crystal & symmetry & case & method & vacancy-induced Δμ_tot [μB] \\
\hline
TlAgMg3Te5 & P1 & neutral Ag vacancy & r2SCAN+rVV10 & 0.00 \\
KBa4GaAs2Te3 & P21/c & neutral V_Te center & r2SCAN+rVV10 & 0.07 \\
Sr4Be2Sb2S3 & P-3m1 & neutral S vacancy & r2SCAN+rVV10 & 0.00 \\
Tl4RhRu3O14 & Pmma & neutral V_O center & r2SCAN & 0.00 \\
AlSi2S & R-3m & neutral S vacancy & HSE06 & 0.00 \\
nickel(II) selenate & Cmcm & neutral V_O center & r2SCAN+U & 0.00 \\
Y3Si6N11 & P4bm & neutral V_N center & r2SCAN & 1 \\
Ti5V4C6 & P21/m & neutral C vacancy & r2SCAN & 0.79 \\
TlYSe2 & R-3m & neutral V_Se center & r2SCAN & 0.00 \\
strontium monoaluminate & P21 & neutral V_O center & r2SCANh & 0.00 \\
Tc3NiPd2 & P63/mmc & neutral V_Ni center & r2SCAN & 0.00 \\
Ni13Pd4PtIn6N4 & Pmm2 & neutral N vacancy & r2SCAN & 0.00 \\
NaLi2TaO4 & C2/c & neutral V_Ta center & r2SCAN & 1 \\
Rh3GaSb & P4/nmm & neutral V_Rh center & r2SCAN & 0.00 \\
RuMo2Te4 & P-1 & neutral V_Mo center & r2SCAN+rVV10 & 0.00 \\
Tl2Mg12Cd4InAlSe18 & P1 & neutral Cd vacancy & r2SCAN & 0.00 \\